MgZn2Hg3S5Se (space group Cm, monoclinic) by HSE06 (remark: doubtful: it includes the strain energy of another functional's geometry) → energy relative to the composition-weighted average of MgZn5S5Se and MgHg5S5Se in their Cm forms 8.200 meV per atom